{"formula": "SrCu(TeO3)2", "sg": "C2/c, No. 15", "xc": "r2SCAN shifted to the HSE06 gap", "refractive index at 589 nm (at 39° from a)": 1.83, "refractive index at 589 nm (at 39° from c)": 1.97, "refractive index at 589 nm (along b)": 1.99}
{"formula": "Pt7CuBi2Sb2", "sg": "I4/mmm, No. 139", "xc": "r2SCAN", "elastic constant (C11) [GPa]": 171, "elastic constant (C12) [GPa]": 103, "elastic constant (C13) [GPa]": 98.4, "elastic constant (C33) [GPa]": 206, "elastic constant (C44) [GPa]": 31.9, "elastic constant (C66) [GPa]": 65.8}
{"formula": "Hf2Co3CuAl2", "sg": "P3m1, No. 156", "xc": "r2SCAN", "nearest neighbours (Co–Co) [Å]": 2.39, "nearest neighbours (Co–Al) [Å]": 2.48, "nearest neighbours (Cu–Al) [Å]": 2.50, "nearest neighbours (Hf–Co) [Å]": 2.64}
{"formula": "Ag5Al2F12", "sg": "C2/m, No. 12", "xc": "r2SCAN", "mean field temperature [K]": 47, "Curie Weiss temperature [K]": -47, "magnon bandwidth [meV]": 25, "fastest magnon speed [km/s]": 21}
{"formula": "Na2C3O2", "sg": "C2/c, No. 15", "xc": "r2SCAN", "electron density of states mass [m_e]": 3.4, "effective density of conduction states at 300 K [per cm³]": 1.6e+20, "distance to the next conduction band [eV]": 0.65, "hole mass [m_e]": 20, "hole density of states mass [m_e]": 25, "effective density of valence states at 300 K [per cm³]": 3.2e+21}
{"formula": "W6Mn6C", "sg": "Fd-3m", "xc": "r2SCAN", "states at the Fermi level per eV per atom of its element (W 5d)": 0.58, "states at the Fermi level per eV per atom of its element (Mn 3d)": 0.70, "states at the Fermi level per eV per atom of its element (C 2p)": 0.080}
{"formula": "NiPdSn4", "sg": "P4/mmm, No. 123", "xc": "r2SCAN", "unscreened plasma energy of free electrons [eV]": 6.21, "least unscreened plasma energy over polarisations [eV]": 6.14, "lowest plasmon [eV]": 14.28, "plasmonic quality −ε1/ε2 at 633 nm": 0.34, "sunlight absorbed by an opaque piece [%]": 35, "daylight through a 10 nm film [%]": 16}
{"formula": "CeSm5N6", "sg": "C2/m, No. 12", "xc": "r2SCAN", "nearest neighbours (Ce–N) [Å]": 2.47, "nearest neighbours (Sm–N) [Å]": 2.51}